First-principles data

Ge(100)-(2×1), with one OH and one H on each dimer, and every OH on the same side of the row, In atom (in C2H6In; bonded to 2 C, and to 2 O of the surface) of the adsorbed product of the step O-H* + InMe3 → O-InMe2* + CH4, coverage 0.78 per nm² by r²SCAN ΔSCF on r²SCAN+rVV10 geometries (remark: its lab check passed, but had no case like this; its calibration, in a metal, may not carry over; the product may have lower forms) => BE(In 3d5/2) relative to E_vac of the surface prior to adsorption (single-line experimental calibration) 449.19 eV
hydroxylated bixbyite In2O3(111) substrate with 3.4 × 10¹⁴ bridging OH groups/cm², surface In atom (bonded to 5 O; 1.5 Å below the adsorbate-free surface's top heavy atom) beside the adsorbed product of the step O-H* + MgCp2 → O-Mg(C5H5)* + CpH, 0.56 nm⁻² coverage by PBEsol ΔSCF on r²SCAN+rVV10 geometries (remark: its lab check passed, but had no case like this; its calibration, in a metal, may not carry over; the product may have lower forms) => BE(In 3d5/2) relative to E_vac of the surface prior to adsorption (single-line experimental calibration) 448.66 eV
clean Rh(111) surface, In atom (bonded to 3 Cl, and to 3 Rh of the surface) of intact adsorbed InCl3, 1.01 nm⁻² coverage by PBEsol ΔSCF on r²SCAN+rVV10 geometries (remark: its lab check passed, but had no case like this; its calibration, in a metal, may not carry over; at best metastable, as a reacted form is lower) => In 3d5/2 core-level binding energy (CLBE, Fermi-level reference, aligned to one measured peak) 443.88 eV